First-principles data

CoCl2, atomically thin sheet, uniaxial strain of +1.5% parallel to the shortest primitive vector; HSE03; electron affinity 4.08 eV
GeSe, atomically thin sheet; HSE; electron affinity 3.15 eV
MoSSe, sheet, -3% biaxial strain in its plane; HSE06@PBE; electron affinity 3.50 eV
WMoO6, sheet; HSEsol (remark: doubtful); electron affinity 8.10 eV
PbSb2Te4, atomically thin sheet; r²SCAN; electron affinity 4.28 eV
Sb4SeTe5, sheet; PBE0@PBE; electron affinity 3.99 eV
H2CdO2, atomically thin sheet, -2% equibiaxial in-plane strain; r²SCAN; electron affinity 1.70 eV
GaIn4AlTe3Se3, atomically thin sheet, +0.75% equibiaxial in-plane strain; rSCAN (remark: doubtful); electron affinity 3.98 eV
CaCl2, atomically thin sheet, uniaxial strain of +3% in the sheet plane, transverse to the shortest primitive vector; GGA-PBEsol; electron affinity 2.38 eV
CrBr3, atomically thin sheet; GGA-PBEsol; electron affinity 4.61 eV
AlPS4, atomically thin sheet, at the lattice parameters of CrPS4; HSE; electron affinity 3.65 eV
SnZrS4, atomically thin sheet; DFT-LDA; electron affinity 6.52 eV
ReTaSe4, atomically thin sheet; DFT-LDA; electron affinity 4.23 eV
ordered InTe0.25Se0.625S0.125, atomically thin sheet, uniaxial strain of +1.5% in the sheet plane, transverse to the shortest primitive vector; PBE+D3(BJ); electron affinity 4.30 eV
WSeTe, atomically thin sheet; GGA-PBE (remark: doubtful); electron affinity 3.93 eV
SnSiS2Se2, sheet; HSE (remark: doubtful); electron affinity 5.71 eV
BiSbSe3, sheet; GGA-PBEsol; electron affinity 5.02 eV
C, sheet, +1.5% uniaxial strain in its plane, at right angles to a shortest lattice vector; DFT-LDA; electron affinity 4.52 eV
Bi2MnS4, atomically thin sheet; DFT-LDA; electron affinity 5.05 eV
GeSSe, atomically thin sheet; r²SCAN (remark: doubtful); electron affinity 5.56 eV
WMoTe4, sheet; DFT-LDA; electron affinity 3.88 eV
ordered InTe0.5Se0.5, atomically thin sheet, +2% equibiaxial in-plane strain; GGA-PBEsol; electron affinity 3.88 eV
ordered W0.5Mo0.5S1.5Te0.5, atomically thin sheet; r²SCAN (remark: doubtful); electron affinity 4.47 eV
ScSbS3, atomically thin sheet; GGA-PBE; electron affinity 4.30 eV